First-principles data

hexagonal CuLuSi in P6_3/mmc by DFT (r2SCAN) → formation energy per atom -0.69 eV atom⁻¹
trigonal Ba2PoI2 in P-3m1 by r2SCAN+rVV10 → calculated Eg 2.74 eV
orthorhombic ZnYb2S4 in Pnma by DFT (r2SCAN) → occupied S 3p band centre relative to EF -1.86 eV
monoclinic HgAgKBr5 in C2/c by r2SCAN+rVV10 → shortest Hg–Br distance 2.59 angstrom, shortest Ag–Br distance 2.60 angstrom, shortest K–Br distance 3.33 angstrom
rhombohedral ULiNa2Cl6 in R3 by hybrid DFT (HSE06) → largest sphere-integrated U moment magnitude 2.71 μ_B
orthorhombic IrGdGe2 in Immm by DFT (r2SCAN) → G 61.3 GPa, elastic modulus 159 GPa, Poisson's ratio σ 0.30, ρ 10.7 g cm⁻³, bulk modulus under hydrostatic loading 131 GPa, AU 0.45
orthorhombic NbHfB4 in Immm by DFT (r2SCAN) → Hf 5d PDOS at EF (states/eV/Hf atom) 0.27, Nb 4d PDOS at EF (states/eV/Nb atom) 0.78, B 2p PDOS at EF (states/eV/B atom) 0.081
rhombohedral MnTe6O13 in R-3 by r2SCAN+U → Néel point 11 K, mean-field transition temperature TMF 15 K, Weiss constant θ -15 K, bandwidth of spin-wave excitations 1.6 meV, maximum magnon velocity 1.0 km/s, slowest spin-wave velocity vsw 0.74 km/s
orthorhombic Ga2AgLa in Cmcm by DFT (r2SCAN) → Ga–Ga nearest-neighbor distance 2.55 angstrom, shortest Ag–Ga distance 2.86 angstrom, shortest La–Ga distance 3.16 angstrom
Sc2BiTe in R3m by r2SCAN+rVV10 → Fermi-level DOS including spin-orbit effects 0.48 per eV per atom
Y4Zn3Sn in R-3m by DFT (r2SCAN) → mean atomic volume 23.7 Å3/atom
cubic NaPF6 (sodium hexafluorophosphate) in Fm-3m by DFT (r2SCAN) → valence-band separation Ev1 − Ev2 0.00 eV
tetragonal CuPd4As2 in P4/mmm by DFT (r2SCAN) → Pd 4d PDOS at EF (states/eV/Pd atom) 0.64, Cu 3d PDOS at EF (states/eV/Cu atom) 0.17, As 4s PDOS at EF (states/eV/As atom) 0.19, As 4p PDOS at EF (states/eV/As atom) 0.77
trigonal ordered CaAs0.5P0.5 in P3m1 by r2SCAN+rVV10 → valence-band hole effective mass within the ab plane 0.64 m_e, mh* along c 0.42 m_e
triclinic RuTi3Bi6O18 in P1 by DFT (r2SCAN) → Bi 6s PDOS at EF (states/eV/Bi atom) 0.037, Bi 6p PDOS at EF (states/eV/Bi atom) 0.014, Ti 3d PDOS at EF (states/eV/Ti atom) 0.032, Ru 4d PDOS at EF (states/eV/Ru atom) 1.36, O 2p PDOS at EF (states/eV/O atom) 0.15
hexagonal In3IrCa2 in P6_3/mmc by DFT (r2SCAN) → number of 5d electrons per iridium atom in filled states 8.3, occupied Ir 5d band centre relative to EF -2.01 eV, number of 5s electrons per indium atom in filled states 1.2, occupied In 5s band centre relative to EF -5.82 eV, number of 5p electrons per indium atom in filled states 2.6, occupied In 5p band centre relative to EF -2.73 eV
hexagonal Pb3InZr5 in P6_3/mcm by DFT (r2SCAN) → mean Bader basin volume V_Bader of Zr 17.9 Å3, mean Bader basin volume V_Bader of In 24.6 Å3, mean Bader basin volume V_Bader of Pb 30.8 Å3
Cu3MnS4 in I-42m by DFT (r2SCAN) → net magnetic moment μ 0.25 μ_B/atom
ScNiGa in C2/m by DFT (r2SCAN) → number of 3d electrons per scandium atom in filled states 1.8, occupied Sc 3d band centre relative to EF -1.99 eV, number of 3d electrons per nickel atom in filled states 8.8, occupied Ni 3d band centre relative to EF -2.04 eV, number of 4s electrons per gallium atom in filled states 1.2, occupied Ga 4s band centre relative to EF -6.79 eV
Ga(SO4)F in P-1 by DFT (r2SCAN) → elastic stiffness constant C45 -15.3 GPa, elastic stiffness constant C46 -11.3 GPa, elastic stiffness constant C56 8.6 GPa
trigonal InPd3Sc2 in P-3m1 by DFT (r2SCAN) → Sc 3d PDOS at EF (states/eV/Sc atom) 0.68, Pd 4d PDOS at EF (states/eV/Pd atom) 0.23, In 5s PDOS at EF (states/eV/In atom) 0.050, In 5p PDOS at EF (states/eV/In atom) 0.59
rhombohedral ZnFe8Nb3 in R3m by DFT (r2SCAN) → electric field gradient Vzz at Zn 0.00 ×10²¹ V/m²
tetragonal copper(I) sulfide by r2SCAN shifted to the HSE06 gap → ordinary refractive index at 589 nm 3.81, RI at 589 nm (along c) 3.80
orthorhombic In4AuSr in Pmma by DFT (r2SCAN) → ρλ along the worst axis 18.9 ×10⁻¹⁶ Ω m²
monoclinic Al3Hf4Y2C3 in C2/c by DFT (r2SCAN) → mean atomic volume 17.6 Å3/atom
SrBiAs in Cmcm by r2SCAN+rVV10 → Im ε_inter at ħω = 3 eV 5.7, Im ε_inter at ħω = 5 eV 7.7
cubic TiThRa2O6 in Fm-3m by DFT (r2SCAN) → E_hull 67 meV/atom, cohesive energy 6.48 eV atom⁻¹, ρ 8.64 g cm⁻³, E_form (SOC) -3.424 eV atom⁻¹
monoclinic UAg2Cs2Se4 in C2/m by r2SCAN+rVV10 → E_hull 0.0 meV/atom, cohesive energy 3.93 eV atom⁻¹, ρ 6.46 g cm⁻³
hexagonal Zn2Rh3Ba in P6/mmm by DFT (r2SCAN) → ρλ along the worst axis 17.3 ×10⁻¹⁶ Ω m²
orthorhombic Cu4Er3Ge4 in Immm by DFT (r2SCAN) → reflectivity at 450 nm 47 %, reflectivity at 550 nm 44 %, reflectivity at 633 nm 48 %, reflectivity at 650 nm 49 %
monoclinic C6H6N2O4 in Pc by r2SCAN+rVV10 → me* 13.00 m_e
cubic GaPdFeTi in F-43m by DFT (r2SCAN) → plasma frequency 3.10 eV, root-mean-square Fermi velocity 3.52 ×10⁵ m/s, ρ0 × λ 18.7 ×10⁻¹⁶ Ω m²